DFT results

With r2SCAN+rVV10, we obtain for an NbOI2-type monolayer of NbOBr2 (at +2% biaxial strain, relaxed from a polar start) (remark: not checked against measurements) a 2D stress along the metal-oxygen chain axis (positive if tensile) of 2.00 N/m and a 2D stress along the halogen-bridged axis (positive if tensile) of 1.49 N/m.
Calculations on an NbOI2-type monolayer of NbOI2 (at +2% biaxial strain, relaxed from a polar start) with LDA (remark: not checked against measurements) yield a 2D stress along the metal-oxygen chain axis (positive if tensile) of 2.70 N/m and a 2D stress along the halogen-bridged axis (positive if tensile) of 1.42 N/m.